At the r²SCAN+rVV10 level, the reaction Si-H + H2O → Si-OH + H2 of one molecule with one Si-H bond in hydrogenated amorphous silicon-carbon alloy (a-SiC:H) with 42 at.% H (model composition Si<sub>40</sub>C<sub>44</sub>H<sub>60</sub>) (at one 1.49 Å bond picked for a low product, with the attacked Si bonded to 1 H and 3 C, and the leaving H to 1 Si, with the molecule beside it, before it reacts) (remark: the glass is a bond-switching model) shows a Si–H distance for the scissile bond (attacked to departing atom) of 1.50 Å, an interatomic distance from the attacked Si center to the O of the reacting molecule of 4.63 Å, a d(O_molecule–H_transferred) of 0.97 Å and an interatomic distance from the departing H to the transferring H of 3.27 Å.